Calculated properties

DFT (r2SCAN) gives La3Ga2Al9 intermetallic [Immm] a mean Bader atomic volume of lanthanum of 23.1 Å³, a mean Bader atomic volume of gallium of 23.6 Å³ and a mean Bader atomic volume of aluminum of 19.7 Å³.
r2SCAN shifted to the HSE06 gap gives BaCu(SeO4)2 [P-1] a long-wavelength refractive index of 1.75, an electronic part of the relative permittivity (εel) of 3.07, an optical constant n at 589 nm of 1.77, a Δn(λ → ∞) of 0.074, a Δn(589 nm) of 0.081 and a constringence of 55.